Simulation summary

At the r²SCAN+U level, triclinic LiPuO6P [P-1, No. 2] shows an enthalpy of formation of -2.6 eV per atom.
At the DFT (r2SCAN) level, tetragonal Ca4Ba5 [I4/mmm, No. 139] shows an enthalpy of formation of 0.0 eV per atom.
According to DFT (r2SCAN), Ba2HfNbN4 [P4mm] has an enthalpy of formation of -1.4 eV per atom.
At the r²SCAN+rVV10 level, PdRh3Te8 [C2/m] shows an enthalpy of formation of -0.4 eV per atom.